Crystal & System & Method & Remark & Result \\
\hline
the reaction MoH2Cp2* + H* → MoHCp2* + H2* on Mo(111) & - & rev-vdW-DF2 & the barrier may be far too high, as the path may not begin at the reactant's lowest pose & zero-point correction to the forward barrier -0.03 eV \\
near-interface Si dangling bond with two Si and one Ge back-bonds in the HfO$_2$/SiO$_2$/Si-strained Si$_{0.5}$Ge$_{0.5}$(001) stack & 0.6 Å into the Si0.5Ge0.5 from interface 4, the lower (001) face of Si0.5Ge0.5 against SiO2, total charge +1, reaction: Si-H + H in a bond of the channel → bare Si + H2 & DFT-r2SCAN & one path at one site in one model; a lower spin state wasn't relaxed; only H's modes are counted; the same calculation in HSE06 missed its lab check & zero-point correction to the forward barrier (with hydrogen) -0.076 eV; zero-point correction to the forward barrier (with deuterium) -0.054 eV; zero-point correction to the reverse barrier (with hydrogen) -0.031 eV; zero-point correction to the reverse barrier (with deuterium) -0.022 eV; zero-point correction to the reaction energy (with hydrogen) -0.045 eV; zero-point correction to the reaction energy (with deuterium) -0.032 eV \\